(001) IrPTe surface (space group P2_13, No. 198), 12.0-Å-thick slab by LDA → electron affinity 4.84 eV
(100) In3Al2N2P3 surface (space group Imm2, No. 44), 3.8-Å-thick slab by r²SCAN+D3(BJ) → electron affinity 4.10 eV
(110) BaHfSe3 surface (space group Cmcm, No. 63), 10.0-Å-thick slab by optB88-vdW → electron affinity 3.66 eV
(010) Rb2HOBr surface (space group P2_1/m, No. 11), 8.8-Å-thick slab by LDA → electron affinity 1.95 eV
(100) Li2SrSnSe4 surface (space group I-42m, No. 121), 7.0-Å-thick slab by HISS+SOC → electron affinity 3.69 eV
(10-10) β-TeO3 surface, 7.2-Å-thick slab by GGA-PBEsol → electron affinity 7.41 eV
RbAlPH (space group P63mc), (11-20) surface, 5.9 Å film by GGA-PBEsol → electron affinity 2.65 eV
(001) orthorhombic LuGaO3 surface, 10.3-Å-thick slab by TM → electron affinity 3.64 eV
Ga3Al2P4Sb (space group Imm2), (010) surface, 4.0 Å film by GGA-PBEsol → electron affinity 3.82 eV
(010) NiPS surface (space group P2_1/c, No. 14), 10.9-Å-thick slab by HISS (remark: doubtful) → electron affinity 5.79 eV
Na3Sr2CaSb2Bi (space group Amm2), (010) surface, 20.9 Å film by r²SCAN → electron affinity 1.98 eV
(10-10) Cs2InBiI6 surface (space group R-3, No. 148), 5.1-Å-thick slab by r²SCAN → electron affinity 3.90 eV
(100) PbCd4Te5 surface (space group Imm2, No. 44), 9.2-Å-thick slab by vdW-DF3-opt2 → electron affinity 3.92 eV
(10-10) Ga3As2Sb surface (space group P31m, No. 157), 6.2-Å-thick slab by GGA-PBEsol → electron affinity 4.56 eV
(110) Sr4O3F2 surface (space group C2/m, No. 12), 10.2-Å-thick slab by LDA → electron affinity 1.91 eV
(010) Ba3Sc2Bi4 surface (space group C2/m, No. 12), 9.9-Å-thick slab by r²SCAN → electron affinity 2.98 eV